Computed values

ZrRhSi3 (Cmmm); r2SCAN; bare intraband plasma frequency ħω_p: 3.83 eV; smallest principal Drude plasma energy ħω_p: 2.41 eV; lowest volume plasmon energy E_p: 19.21 eV; fraction of incident sunlight absorbed by an opaque specimen: 46 %; T_lum (film thickness 10 nm): 23 %; spectral width of the hyperbolic regime: 0.00 eV
UBi2 (P4/nmm); r2SCAN+rVV10; occupation n_6d per U atom: 2.6; occupation n_5f per U atom: 3.0; barycentre of the filled part of the U 5f band referenced to the Fermi energy: -0.66 eV; occupation n_6s per Bi atom: 1.6; barycentre of the filled part of the Bi 6s band referenced to the Fermi energy: -10.65 eV; occupation n_6p per Bi atom: 3.2
EuGd(PO4)2 (I-4m2); HSE06; computed electronic band gap: 3.36 eV
Na2AgPbF6 (R3); r2SCAN; mean Bader charge on sodium atoms: 0.90 e; mean Bader charge on silver atoms: 0.97 e; mean Bader charge on lead atoms: 1.81 e; mean Bader charge on fluorine atoms: -0.77 e